MACE-MPA-0 (machine-learned potential) predicts that monoclinic LiNbO3 in C2/m (under uniaxial strain of +0.8% in the [100] direction) has an energy relative to the unstrained cell of 0.300 meV/atom and a uniaxial stress, positive in tension of 1.002 GPa.

PET-OMAD-S (machine-learned potential) predicts that Hf3Zr2C2N3 in R3m (-1.6% biaxial strain in the (0001) plane) has an energy relative to the unstrained cell of 8.535 meV/atom and a mean in-plane stress, positive in tension of -7.333 GPa.

Stillinger-Weber (force field) gives monoclinic Cd6TeS3Se2 in Cm (-1% biaxial strain parallel to (001)) an energy relative to the unstrained cell of 1.845 meV/atom and a mean in-plane stress, positive in tension of -1.093 GPa.

DFT (PBEsol) predicts that orthorhombic In3AlSb4 in Pmm2 (+1.5% biaxial strain parallel to (100)) has an energy relative to the unstrained cell of 3.071 meV/atom and a mean in-plane stress, positive in tension of 1.197 GPa.

PET-MAD-S 1.6 (machine-learned potential) predicts that 24R-SiC (ε = +1.5% along [0001], all other strain components zero) has an energy relative to the unstrained cell of 3.447 meV/atom and a uniaxial stress, positive in tension of 7.186 GPa.

PET-MAD-S 1.6 (machine-learned potential) gives Zr2CSn MAX phase (ε = +1.6% along [11-20], all other strain components zero) an energy relative to the unstrained cell of 2.918 meV/atom and a uniaxial stress, positive in tension of 3.217 GPa.

CHGNet 0.3.0 (machine-learned potential) predicts that Fe2AlO4 spinel in Fd-3m (-0.75% biaxial strain parallel to (111)) has an energy relative to the unstrained cell of -2.304 meV/atom and a mean in-plane stress, positive in tension of -0.722 GPa.

DFT (PBEsol) gives rhombohedral Co4GeSi3 in R3 (+2% biaxial strain parallel to (10-10)) an energy relative to the unstrained cell of 10.75 meV/atom and a mean in-plane stress, positive in tension of 7.680 GPa.

PET-OMat-S (machine-learned potential) predicts that YFe2Si2 in I4/mmm (+1% biaxial strain in the (001) plane) has an energy relative to the unstrained cell of 2.100 meV/atom and a mean in-plane stress, positive in tension of 2.282 GPa.

MACE-MPA-0 (machine-learned potential) gives MnFeAl2Sn2 in P-4m2 (-1.2% biaxial strain in the (001) plane) an energy relative to the unstrained cell of 1.914 meV/atom and a mean in-plane stress, positive in tension of -1.492 GPa.

PET-OMAD-S (machine-learned potential) predicts that trigonal TaMoN2 in P-3m1 (-0.8% biaxial strain parallel to (10-10)) has an energy relative to the unstrained cell of 2.735 meV/atom and a mean in-plane stress, positive in tension of -5.363 GPa.

r2SCAN meta-GGA predicts that monoclinic BeCd4Se2Te3 in Cm (under uniaxial strain of -1% in the [001] direction) has an energy relative to the unstrained cell of 0.335 meV/atom and a uniaxial stress, positive in tension of -0.312 GPa.

PET-MAD-S 1.6 (machine-learned potential) gives hexagonal MgCd2S3 in P6_3mc (+2% equibiaxial strain in (10-10), other strain components zero) an energy relative to the unstrained cell of 7.800 meV/atom and a mean in-plane stress, positive in tension of 2.470 GPa.

PET-OMAD-S (machine-learned potential) predicts that C15 ScAl2 in Fd-3m (under uniaxial strain of -0.75% in the [111] direction) has an energy relative to the unstrained cell of 0.455 meV/atom and a uniaxial stress, positive in tension of -1.084 GPa.

Buckingham (force field) predicts that TiO2(B) in C2/m (+2.4% biaxial strain parallel to (010)) has an energy relative to the unstrained cell of 15.23 meV/atom and a mean in-plane stress, positive in tension of 8.105 GPa.

PET-MAD-S 1.6 (machine-learned potential) gives B2 CoGa (-1.5% biaxial strain parallel to (001)) an energy relative to the unstrained cell of 3.659 meV/atom and a mean in-plane stress, positive in tension of -3.132 GPa.

SevenNet-l3i5 (machine-learned potential) predicts that Hf3GeO8 in P-43m (+2% biaxial strain in the (111) plane, other dimensions held) has an energy relative to the unstrained cell of 13.18 meV/atom and a mean in-plane stress, positive in tension of 9.239 GPa.

r2SCAN meta-GGA gives rhombohedral Li2SbNbO6 in R-3 (under uniaxial strain of +2% in the [11-20] direction) (remark: doubtful: it includes the strain energy of another functional's geometry) an energy relative to the unstrained cell of 3.222 meV/atom.

DFT (PBE) predicts that Sr2PdO3 in Immm (-1.5% biaxial strain in the (100) plane) has an energy relative to the unstrained cell of 6.503 meV/atom and a mean in-plane stress, positive in tension of -4.425 GPa.

DFT (PBEsol) gives monoclinic NaSi in C2/c (+2.4% biaxial strain parallel to (001)) an energy relative to the unstrained cell of 1.126 meV/atom and a mean in-plane stress, positive in tension of 0.518 GPa.

r2SCAN meta-GGA gives rock salt LiCl (-2% biaxial strain parallel to (110)) an energy relative to the unstrained cell of 3.539 meV/atom and a mean in-plane stress, positive in tension of -1.679 GPa.

DFT (PBEsol) predicts that a two-dimensional structure of Hf2Sn2TeS3Se4 (both in-plane lattice constants changed by +2%) has an energy relative to the unstrained cell of 7.107 meV/atom and a mean in-plane stress, positive in tension of 1.246 N/m.

DFT-LDA predicts that a two-dimensional structure of WS2 (both in-plane lattice constants changed by +3%) has an energy relative to the unstrained cell of 28.02 meV/atom and a mean in-plane stress, positive in tension of 5.168 N/m.

MACE-MPA-0 (machine-learned potential) gives a two-dimensional structure of InAsS4 (both in-plane lattice constants changed by +1%) an energy relative to the unstrained cell of 1.501 meV/atom and a mean in-plane stress, positive in tension of 0.622 N/m.